When hexagonal Sc<sub>3</sub>RuAl<sub>3</sub>Sn<sub>2</sub> (P-62m) is calculated with r2SCAN, the worst-axis resistivity scaling figure of merit ρ<sub>0</sub> × λ is 50.8 ×10⁻¹⁶ Ω m². We ran r2SCAN on monoclinic Sc<sub>2</sub>ZrNbN<sub>4</sub> (P2/m) and found that its worst-axis resistivity scaling figure of merit ρ<sub>0</sub> × λ is 14.1 ×10⁻¹⁶ Ω m². We ran r²SCAN+rVV10 on tetragonal Ba<sub>6</sub>As<sub>3</sub>O<sub>2</sub> (I4/mmm) and found that its worst-axis resistivity scaling figure of merit ρ<sub>0</sub> × λ is 337 ×10⁻¹⁶ Ω m². We ran r2SCAN on tetragonal TmOs<sub>2</sub>Si<sub>2</sub> (I4/mmm) and found that its worst-axis resistivity scaling figure of merit ρ<sub>0</sub> × λ is 13.6 ×10⁻¹⁶ Ω m². We ran r2SCAN on K3MnCr2Se6 (C2/m) and found that its worst-axis resistivity scaling figure of merit ρ<sub>0</sub> × λ is 261 ×10⁻¹⁶ Ω m² and its transport spin polarization is 100 %. When CaMg9Zn3 (C2/m) is calculated with r2SCAN, the worst-axis resistivity scaling figure of merit ρ<sub>0</sub> × λ is 17.5 ×10⁻¹⁶ Ω m². We ran r2SCAN on tetragonal YMnPt<sub>6</sub> (P4/mmm) and found that its worst-axis resistivity scaling figure of merit ρ<sub>0</sub> × λ is 11.6 ×10⁻¹⁶ Ω m² and its transport spin polarization is 2 %. When orthorhombic Ta<sub>2</sub>VB<sub>4</sub> (Immm) is calculated with r2SCAN, the worst-axis resistivity scaling figure of merit ρ<sub>0</sub> × λ is 13.0 ×10⁻¹⁶ Ω m² and the transport spin polarization is -3 %. When tetragonal SrCu<sub>2</sub>Zn<sub>2</sub> (I4/mmm) is calculated with r2SCAN, the worst-axis resistivity scaling figure of merit ρ<sub>0</sub> × λ is 15.9 ×10⁻¹⁶ Ω m². We ran r2SCAN on Mg9AgIn2 (P4/mmm) and found that its worst-axis resistivity scaling figure of merit ρ<sub>0</sub> × λ is 13.0 ×10⁻¹⁶ Ω m². We ran r2SCAN on monoclinic FeIr<sub>5</sub> (Cm) and found that its worst-axis resistivity scaling figure of merit ρ<sub>0</sub> × λ is 17.5 ×10⁻¹⁶ Ω m². We ran r²SCAN+rVV10 on tetragonal Ba<sub>2</sub>Sc<sub>2</sub>Sb<sub>2</sub>S (I4/mmm) and found that its worst-axis resistivity scaling figure of merit ρ<sub>0</sub> × λ is 51.4 ×10⁻¹⁶ Ω m² and its transport spin polarization is 12 %. When orthorhombic La<sub>3</sub>As<sub>2</sub>Te (Immm) is calculated with r²SCAN+rVV10, the worst-axis resistivity scaling figure of merit ρ<sub>0</sub> × λ is 29.2 ×10⁻¹⁶ Ω m². When monoclinic Pd<sub>5</sub>Pt<sub>7</sub> (C2/m) is calculated with r2SCAN, the worst-axis resistivity scaling figure of merit ρ<sub>0</sub> × λ is 12.3 ×10⁻¹⁶ Ω m² and the transport spin polarization is 6 %. We ran r2SCAN on tetragonal Pd<sub>9</sub>GaSb<sub>2</sub> (P4/mmm) and found that its worst-axis resistivity scaling figure of merit ρ<sub>0</sub> × λ is 34.1 ×10⁻¹⁶ Ω m². When rhombohedral Ca<sub>4</sub>Rh<sub>9</sub>Ga<sub>5</sub> (R-3m) is calculated with r2SCAN, the worst-axis resistivity scaling figure of merit ρ<sub>0</sub> × λ is 22.1 ×10⁻¹⁶ Ω m².